Computed values

Formula  Space group  Functional  Result
Ga4GeSiS4  R3m  r2SCAN+rVV10  splitting between the top two valence bands at the VBM 0.00 eV; minimum energy separation to the next conduction band for states near the CBM 0.16 eV; smallest separation ΔE_min to the next band for near-edge hole states 0.00 eV; average in-plane electron effective mass 0.35 mₑ
Mg2SnCl6  P-31m  r2SCAN+rVV10  total magnetic moment per atom 0.00 μB/atom
RbLiGe2I6  R3  r2SCAN  ΔHf -0.77 eV per atom
CaCu2Al3  P6/mmm  r2SCAN  width of the spectral range with hyperbolic behavior 0.00 eV; CIE 1976 a,b chroma 2; L* value 84; a* 0.00; colour coordinate b* 2; plasma energy (minimum over polarisation directions) 5.53 eV